Calculated properties

When NpAuCl6 in P-1 is calculated with r2SCAN+rVV10, the separation of the two highest valence bands in the VBM spin channel is 0.01 eV.
We ran r2SCAN+U on Sn2Ti3Mn3O16 in Cm and found that its separation of the two highest valence bands in the VBM spin channel is 0.05 eV.
When Fe2DyBaO5 in Pmma is calculated with r2SCAN+U, the separation of the two highest valence bands in the VBM spin channel is 0.00 eV.
When Ni3TeO6 in R-3 is calculated with r2SCAN+U, the separation of the two highest valence bands in the VBM spin channel is 0.02 eV.
We ran r2SCAN+U on K2Co3ScF12 in C2/m and found that its separation of the two highest valence bands in the VBM spin channel is 0.18 eV.
We ran DFT (r2SCAN) on Np3MgK2O12 in C2/m and found that its separation of the two highest valence bands in the VBM spin channel is 0.56 eV and its magnitude of the VBM offset between spin channels is 0.45 eV.
We ran r2SCAN+U on Ca2FeSbO6 in P21/m and found that its separation of the two highest valence bands in the VBM spin channel is 0.00 eV.
We ran DFT (r2SCAN) on KCuMnS2 in Cmme and found that its separation of the two highest valence bands in the VBM spin channel is 0.05 eV.